Computed values

| crystal | functional | remark | result |
|---|---|---|---|
| amorphous As50Ge11Te39 | r2SCAN+rVV10 | a learned potential made the glass | density 5.213 g/cm3; modulus of elasticity 22.5 GPa; average coordination number Z 2.74; average bond length 2.582 Å; formation energy 0.0987 eV atom⁻¹ |
| amorphous GeSbS (atomic ratio Ge:Sb:S = 20:50:30) | r2SCAN+rVV10 | a learned potential made the glass | density 4.961 g/cm3; modulus of elasticity 30.2 GPa; average coordination number Z 2.97; average bond length 2.627 Å; formation energy -0.0341 eV atom⁻¹ |
| amorphous PbBiBaTeO$_x$ (Pb:Bi:Ba:Te = 50:20:10:20) | r2SCAN+rVV10 | a learned potential made the glass | density 7.347 g/cm3; modulus of elasticity 29.2 GPa; mean number of nearest neighbours around a cation 4.39; average bond length 2.325 Å; formation energy -1.39 eV atom⁻¹ |
| amorphous Sn–As–Te (9 at.% Sn, 50 at.% As and 41 at.% Te) | r2SCAN with HSE06's shift | a learned potential made the glass; this method failed a lab check: Tauc gap, between like materials | calculated Tauc optical gap 0.623 eV |
| amorphous Hf-Si-O-N (cation ratio Hf:Si = 60:40, N/(N+O) = 0.5) | DFT (r2SCAN) | a learned potential made the glass | static relative permittivity 16.0 |
| amorphous SiBPO$_x$ (Si:B:P = 50:25:25) | DFT (r2SCAN) | a learned potential made the glass | static relative permittivity 3.99 |
| amorphous Si–Sb–Te (18 at.% Si, 18 at.% Sb and 64 at.% Te) | r2SCAN with HSE06's shift | a learned potential made the glass; this method failed a lab check: Tauc gap, between like materials | calculated Tauc optical gap 0.957 eV |
| amorphous La50Hf35Ta15 oxide | r2SCAN with HSE06's shift | a learned potential made the glass | calculated Tauc optical gap 5.16 eV; real part of the refractive index at 633 nm 2.071 |
| amorphous SiAlLaO$_x$ (Si:Al:La = 55:35:10) | r2SCAN+rVV10 | a learned potential made the glass | density 2.911 g/cm3; modulus of elasticity 76.7 GPa; mean number of nearest neighbours around a cation 4.38; average bond length 1.821 Å; formation energy -3.12 eV atom⁻¹ |
| amorphous As–Te–Se (5 at.% As, 59 at.% Te and 36 at.% Se) | r2SCAN+rVV10 | a learned potential made the glass | density 5.306 g/cm3; modulus of elasticity 16.3 GPa; average coordination number Z 2.24; average bond length 2.670 Å; formation energy 0.101 eV atom⁻¹ |
| amorphous SiBaLaO$_x$ (Si:Ba:La = 73:15:12) | DFT (r2SCAN) | a learned potential made the glass | static relative permittivity 7.62 |
| amorphous ZnSnInMgO$_x$ (Zn:Sn:In:Mg = 32:26:23:19) | DFT (r2SCAN) | a learned potential made the glass | static relative permittivity 15.0 |
| amorphous La63Ti37 oxide | r2SCAN+rVV10 | a learned potential made the glass | density 5.533 g/cm3; modulus of elasticity 87.0 GPa; mean number of nearest neighbours around a cation 6.36; average bond length 2.317 Å; formation energy -3.63 eV atom⁻¹ |
| amorphous AlYSiBO$_x$ (Al:Y:Si:B = 37:25:24:14) | r2SCAN+rVV10 | a learned potential made the glass | density 3.468 g/cm3; modulus of elasticity 108 GPa; mean number of nearest neighbours around a cation 4.73; average bond length 1.915 Å; formation energy -3.24 eV atom⁻¹ |
| amorphous ZnSnGaO$_x$ (Zn:Sn:Ga = 54:25:21) | DFT (r2SCAN) | a learned potential made the glass | static relative permittivity 14.0 |
| amorphous Si-Zr-O-N (cation ratio Si:Zr = 94:6, N/(N+O) = 0.57) | r2SCAN+rVV10 | a learned potential made the glass | density 2.925 g/cm3; modulus of elasticity 159 GPa; mean number of nearest neighbours around a cation 4.10; average bond length 1.742 Å; formation energy -1.81 eV atom⁻¹ |
| amorphous B–C–N (5 at.% B, 90 at.% C and 5 at.% N, 3.268 g/cm3) | r2SCAN+rVV10 | a learned potential made the glass | modulus of elasticity 830 GPa; average coordination number Z 3.86; average bond length 1.538 Å; formation energy 0.520 eV atom⁻¹; P 8.4 GPa |
| amorphous Si$_{0.188}$C$_{0.725}$N$_{0.087}$:H (31 at.% H, 2.228 g/cm3) | DFT (r2SCAN) | a learned potential made the glass | static relative permittivity 9.03 |
| amorphous Ge–Te–Se (44 at.% Ge, 32 at.% Te and 24 at.% Se) | DFT (r2SCAN) | a learned potential made the glass | static relative permittivity 24.6 |
| amorphous Si-B-Mg-O-N (cation ratio Si:B:Mg = 48:27:25, N/(N+O) = 0.2) | r2SCAN+rVV10 | a learned potential made the glass | average bond length 1.717 Å; formation energy -2.45 eV atom⁻¹ |
| amorphous Si$_{0.64}$N$_{0.36}$:H (50 at.% H, 1.859 g/cm3) | r2SCAN with HSE06's shift | a learned potential made the glass; this method failed a lab check: refractive index | real part of the refractive index at 633 nm 2.083 |
| amorphous TaNbLaO$_x$ (Ta:Nb:La = 57:34:9) | DFT (r2SCAN) | a learned potential made the glass | static relative permittivity 21.2 |
| amorphous GeSiS (atomic ratio Ge:Si:S = 40:20:40) | a learned potential | - | density 2.999 g/cm3; atomic number density ρ$_0$ 38.03 atoms/nm³; MCN 3.161 |
| amorphous Si-B-O-N (cation ratio Si:B = 69:31, N/(N+O) = 0.58) | r2SCAN+rVV10 | a learned potential made the glass | density 2.547 g/cm3; modulus of elasticity 144 GPa; mean number of nearest neighbours around a cation 3.68; average bond length 1.634 Å; formation energy -1.68 eV atom⁻¹ |